First-principles data

Task: estimate the LDA result for the polar Pca2₁ phase of Hf0.5Zr0.5O2 with 6.25 cat.% Al and compensating vacancies on 1.56% of O sites ((001) film with εxx = εyy = 0% in the film plane, one quasirandom Hf15Zr15Al2O63 supercell, monodomain, index 1 for the long axis, index 3 for the polarization direction relative to fluorite) (remark: not checked against measurements).
Answer: piezoelectric modulus e33 -1.29 C/m2, piezoelectric modulus e31 -1.05 C/m2, piezoelectric modulus e32 -1.42 C/m2, piezoelectric modulus e15 -0.16 C/m2 and piezoelectric modulus e24 0.96 C/m2

Task: estimate the LDA result for the polar Pca2₁ phase of ZrO2 with 6.25 cat.% Gd and compensating vacancies on 1.56% of O sites ((001) film with εxx = εyy = +1% in the film plane, one quasirandom Zr30Gd2O63 supercell, monodomain, index 1 for the long axis, index 3 for the polarization direction relative to fluorite) (remark: not checked against measurements).
Answer: piezoelectric modulus e33 -1.68 C/m2, piezoelectric modulus e31 -0.71 C/m2, piezoelectric modulus e32 -1.47 C/m2, piezoelectric modulus e15 -0.07 C/m2 and piezoelectric modulus e24 0.82 C/m2